We ran r2SCAN on ScRhSb (space group F-43m) and found that its plasma energy ħω_p is 4.43 eV, its root mean square (RMS) electron velocity on the Fermi surface is 4.23 ×10⁵ m/s and its interconnect figure of merit ρλ is 11.4 ×10⁻¹⁶ Ω m².
We ran HSE06 on PuBr2Cl5 (space group C2/m) and found that its computed band gap is 1.06 eV.
We ran r2SCAN+rVV10 on Tm2CBrCl (space group P3m1) and found that its energy separation ΔE to the next valence band is 0.00 eV.
When C19H17NaO19Zn3 (space group P1) is calculated with r2SCAN+rVV10, the volume per atom is 9.7 A^3/atom.